LAK on r2SCAN geometries predicts that an O atom (bonded to 1 In and 3 Ga; 2.39 Å from the defect) at an O vacancy holding one H (charge +1; as H on metal; the missing O was bonded to 2 In and 2 Ga; nearest metals In at 2.2 Å, Ga at 2.4 Å, Ga at 2.4 Å, In at 2.8 Å and Ga at 3.4 Å) in amorphous InGaO_x (In/Ga = 1/1) (remark: such values missed their lab check; a learned potential made the glass; the sign means little, as η is near 1) has a ¹⁷O NMR quadrupolar coupling parameter C_Q of 4.40 MHz.
ωB97M-V//ωB97X-D3(BJ) gives the gas-phase dissociative electron attachment e⁻ + Mo(NtBu)2Br2 → Mo(NtBu)2Br + Br⁻ (remark: not checked against measurements) a thermochemical reaction threshold ΔE(0 K) of 0.22 eV.
HSE06 on r2SCAN geometries predicts that a Ga atom (neighbours O at 1.85, 1.87 and 1.92 Å; nearest metal Zn at 3.12 Å; 1.91 Å from the defect) with the most spin in its sphere at an O vacancy holding one H (charge 0; as H on metal; the missing O was bonded to 2 Ga and 1 Zn; nearest metals Zn at 1.8 Å, Ga at 1.9 Å, Ga at 1.9 Å, Zn at 3.2 Å and In at 3.3 Å) in InGaZnO₄ in the amorphous phase (remark: a learned potential made the glass; it may ionize in a larger cell; this form is never the stable one in HSE06) has a site-projected s spin magnetisation (PAW sphere) of 0.169 electrons, a l = 1 projected spin population in the atom's PAW augmentation sphere of 0.125 electrons and a d-projected spin population within the atomic PAW sphere of 0.004 electrons.
r2SCAN+rVV10//rev-vdW-DF2 predicts that the decomposition of surface-bound CH₃CH to surface-bound CH₂CH and hydrogen adatom on Mo(321) (remark: the same calculation in rev-vdW-DF2 missed its lab check) has an activation energy (Ea) relative to the adsorbed reactant state of 0.20 eV.
HSE06 ΔSCF on r2SCAN+rVV10 geometries gives an N atom (in C4H12NSi; bonded to 2 C and Si; accepting an H bond from O) of the adsorbed product of the step O-H* + SiH2(NEt2)2 → O-SiH2(NEt2)* + HNEt2 on hydroxylated α-Al2O3(0001), with 15.3 bridging OH per nm² (coverage 0.73 per nm²) (remark: not checked against measurements; the product may have lower forms) a core-level N 1s binding-energy shift (relative to N bonded to 2 C and Si in gaseous SiH2(NEt2)2) of -0.73 eV.
a collision-limit estimate on ωB97M(2)//PBE0-D3(BJ) gives the gas-phase reaction SbEt2 → SbEt + Et (remark: not checked against measurements) an upper limit of log10 k∞ (k∞ in s⁻¹) at 200 °C of -4.1, an upper limit of log10 k∞ (k∞ in s⁻¹) at 300 °C of 0.0 and an upper limit of log10 k∞ (k∞ in s⁻¹) at 400 °C of 2.9.
r2SCAN+rVV10 gives 1T-ZrS₂ monolayer, free-standing, with one top-side S point vacancy and one Pt atom (adatom arriving from the upper side, at its relaxed position) an atoms-in-molecules (AIM) charge on Pt of -0.91 e, a site-projected moment of Pt (Hirshfeld scheme) of 0.00 Bohr magnetons, a net spin moment of 0 Bohr magnetons and a r_min(Pt–Zr) of 2.64 Å.
r2SCAN+rVV10 predicts that wurtzite AlN with Y on 33.3% of the cation sites ((0001) film at +1% biaxial strain, one quasi-random Al32Y16N48 cell) (remark: not checked against measurements) has a stiffened longitudinal acoustic velocity along c of 7.98 km s⁻¹.
ωB97M-V//ωB97X-D3(BJ) gives the gas-phase dissociation MoO2(OMe) → MoO2 + OCH3 (remark: not checked against measurements) a BDE at 0 K of 4.37 eV.
r2SCAN meta-GGA predicts that vacancy-mediated migration of Pd in TiSi₂ (Fddd) (Si-site substitutional–vacancy pair, vacancy also on the Si site, a shortest and c longest axis) has a Bader charge on Pd at the saddle point of -0.88 e, a μ(Pd) at the transition state of 0.0 Bohr magnetons, a defect relaxation volume in the saddle-point configuration of 8.4 Å³, a d_min(Pd-Si) at the TS of 2.53 Å and a d_min(Pd-Ti) at the TS of 2.63 Å.
ωB97M-V/SMD//B3LYP-D4 with 12 explicit outer waters gives the aqueous half-reaction [MoO3Cl]⁻ + H2O + e⁻ ⇌ [MoO2Cl(OH)2]²⁻ (remark: the method's mean absolute error on like measurements is 0.19 V) a standard reduction potential vs. SHE of -0.30 V.
ωB97M-V/C-PCM//B3LYP-D4 gives H₃O⁺-assisted cleavage of the Sc–N bond by HF in water for the Sc(OH)₂(H₂O)-NHSc(OH)₂(H₂O) cluster model of ScN (3 extra explicit H2O, [preassociated etchant] = 1 M, via initial coordination of the entering group to the metal) (remark: this method missed its lab check; rough, as its top isn't a saddle; the metal has fewer neighbors than in many solids, so may react far more easily than its film; the metal may hold too few waters; ωB97M-V's barriers on metals are below measured ones; forms with a further bridge, which can be much lower, were left out) a maximum Gibbs energy rise from the reactants or any minimum to a later transition state at 25 °C of 79.6 kJ mol⁻¹ and a log10 of the Eyring rate constant per bond (s⁻¹) at 25 °C and 1 M preassociated etchant of -1.2.
transition-state theory with Eckart tunneling on ωB97M-V//ωB97X-D3(BJ) predicts that the gas-phase abstraction Ru(Me-amd)2(CO)2 + H → Ru(CH3NC(CH3)NCH2)(Me-amd)(CO)2 + H2 (Me-amd: N,N'-dimethylacetamidinate) (remark: not checked against measurements) has a log10 of the high-pressure-limit rate constant (cm³ molecule⁻¹ s⁻¹) at 100 °C of -12.8, a log10 of the high-pressure-limit rate constant (cm³ molecule⁻¹ s⁻¹) at 200 °C of -12.4, a log10 of the high-pressure-limit rate constant (cm³ molecule⁻¹ s⁻¹) at 300 °C of -12.2 and a log10 of the high-pressure-limit rate constant (cm³ molecule⁻¹ s⁻¹) at 400 °C of -11.9.
r2SCAN meta-GGA predicts that an O atom (bonded to 2 Ga and 1 Zn; 3.82 Å from the defect) at interstitial H (charge +1; as a hydroxyl; nearest metals Zn at 2.3 Å, Zn at 2.4 Å, Zn at 2.5 Å, Zn at 2.8 Å and Zn at 3.2 Å) in amorphous Ga-Zn oxide (Ga:Zn = 1:1) (remark: not checked against measurements; a learned potential made the glass; without the cell's charged background, about 0.2 eV higher per unit of positive charge; with the core hole its sign may differ) has an initial-state oxygen 1s core-electron binding energy minus its mean value in the film without defects of -0.19 eV and an O 1s binding energy shift without final-state effects, relative to the same atom in the absence of the defect of 0.31 eV.
HSE06 ΔSCF gives a Ge atom (bonded to 4 Ge at 2.46 to 2.57 Å; 2.0 Å into the Ge from the interface) in a stack of nitrided GeO2 on Ge(001) (remark: atoms' shifts narrowly missed their lab check; one small model of the interface) a Ge 2p BE shift (reference: mean Ge⁰ peak position inside the Ge layer) of 0.02 eV.
scalar-relativistic LDA predicts that a single gas-phase pair of neutral Na and K atoms (lowest state found, E(AB) − E(A) − E(B)) (remark: not checked against measurements) has an interaction potential at an internuclear distance of 0.125 Å of 10532.7 eV, an interaction potential at an internuclear distance of 0.15 Å of 7714.7 eV, an interaction potential at an internuclear distance of 0.2 Å of 4477.4 eV, an interaction potential at an internuclear distance of 0.25 Å of 2807.5 eV, an interaction potential at an internuclear distance of 0.3 Å of 1883.4 eV and an interaction potential at an internuclear distance of 0.35 Å of 1341.4 eV.